First-principles data

We ran DFT-r2SCAN on AuPd2Sc (P4/mmm) and found that its DOS at the Fermi level is 0.19 per eV per atom.
We ran DFT-r2SCAN on Pd8Sc3Ca (R3m) and found that its DOS at the Fermi level is 0.52 per eV per atom.
We ran DFT-r2SCAN on ordered Pd2Ge0.5Si0.5 (Pnma) and found that its DOS at the Fermi level is 0.21 per eV per atom.
When InSrBa2O (P4/mmm) is calculated with r2SCAN+rVV10, the DOS at the Fermi level is 0.36 per eV per atom.
We ran DFT-r2SCAN on Al2CuSe3S (P1) and found that its DOS at the Fermi level is 0.30 per eV per atom.
We ran DFT-r2SCAN on RhYSr2O6 (P2_1/c) and found that its DOS at the Fermi level is 0.36 per eV per atom.
When Ba4GeSeBr2 (P2/m) is calculated with r2SCAN+rVV10, the DOS at the Fermi level is 0.097 per eV per atom.
When W2CrSe4S2 (Pc) is calculated with r2SCAN+rVV10, the DOS at the Fermi level is 0.22 per eV per atom.
We ran DFT-r2SCAN on AgMg11Y (C2/m) and found that its DOS at the Fermi level is 0.36 per eV per atom.
We ran DFT-r2SCAN on Bi2ZnPt7P2 (I4/mmm) and found that its DOS at the Fermi level is 0.50 per eV per atom.
When SnGa2Au4 (Cmmm) is calculated with DFT-r2SCAN, the DOS at the Fermi level is 0.35 per eV per atom.
We ran DFT-r2SCAN on Al5CuIrBa (Imm2) and found that its DOS at the Fermi level is 0.28 per eV per atom.